formula, symmetry, system, method, remark, result, experimental value
TiSi2O6, C2, -1.6% biaxial strain in the (001) plane, rigid-ion Morse (force field), -, mean atomic volume 14 Å³/atom, -
TiHf₄C₂N₃, R3m, -, PET-MAD-S 1.6 (machine-learned potential), -, bulk modulus 224 GPa, -
ordered AgBr₀.₅I₀.₅, R3m, -, DFT-PBEsol, -, "computed direct gap Eg,dir 0.881 eV", -
MoZrTi2Si4, Pmmm, -, DFT-PBEsol, -, N(E) within ~0.2 eV of EF 0.512 states/eV per atom, -
Fe, I4/mmm, +2.4% uniaxial strain along [001], DFT-PBEsol, -, N(E) within ~0.4 eV of EF 1.224 states/eV per atom; highest Γ-point phonon frequency of the simulation cell 277.8 cm⁻¹; maximum atom-resolved spin moment 1.516 μ_B; ΔE vs. the undeformed cell 2.320 meV per atom; σ_uniaxial (tensile > 0) 5.114 GPa, "unstrained Fe (γ, Fm-3m): ordered moment 0.7 μB (for Fe, neutron diffraction)"
In₂SbCl, Pmn2₁, -1% uniaxial deformation along [010], HSE06@PBE, -, "computed direct gap Eg,dir 0.933 eV", -
PtHfSe₄, C2/m, -0.8% equibiaxial strain in (100), DFT (LDA), -, N(E) within ~0.2 eV of EF 0.200 states/eV per atom; ΔE vs. the undeformed cell 1.023 meV per atom; mean in-plane normal stress in the tension-positive convention -0.874 GPa, -
Ga₃In₂PSb₄, R3m, -3% equibiaxial strain in (10-10), DFT-PBE, -, ΔE vs. the undeformed cell 15.97 meV per atom; mean in-plane normal stress in the tension-positive convention -2.796 GPa, -
AuSbPBr, P3m1, at 2 GPa, PET-MAD-S 1.6 (machine-learned potential), -, mean atomic volume 22 Å³/atom, -
InGa2AlO6, R3, R3 order with 23% unlike pairs, DFT (r2SCAN), -, computed band gap Eg 3.3 eV, -
Zn3Al2Ge3N8, Pm, -0.8% uniaxial strain along [100], DFT-PBE, -, N(E) within ~0.4 eV of EF 0.138 states/eV per atom, -
Ti₂HfPb₃Se₉, Cmmm, -, SevenNet-l3i5 (machine-learned potential), -, mean atomic volume 27 Å³/atom, -
AlP, P-6m2, at 2 GPa, LDA (VWN), doubtful: it includes the strain energy of another functional's geometry, enthalpy difference with respect to the P63/mmc structure -233.1 meV per atom, -
ordered CuS₀.₅Se₀.₅, P3m1, -, DFT-PBE, -, N(E) within ~0.2 eV of EF 0.805 states/eV per atom; avg. Fermi velocity vF 4.111 10⁵ m/s, -
Sr2OCl2, Cmmm, -, DFT-PBEsol, -, CBM effective mass 0.61 mₑ, -
Mo₃VS₆Se₂, Pm, -, DFT (LDA), doubtful: it includes the strain energy of another functional's geometry, formation enthalpy -1.0 eV atom⁻¹, -